Computed values

Task: estimate the r²SCAN result for rhombohedral MgAg5 (R32).
Answer: E_form -0.08 eV atom⁻¹

Task: estimate the r2SCAN+rVV10 result for tetragonal CaLa5Se8 (I-4).
Answer: E_form -2.33 eV atom⁻¹

Task: estimate the r²SCAN result for Sr2Au2Sn3 (Cmcm).
Answer: E_form -0.62 eV atom⁻¹

Q: What does r2SCAN+U give for Mg30MnNbO32 (P4/mmm)?
A: The E_form is -2.94 eV atom⁻¹.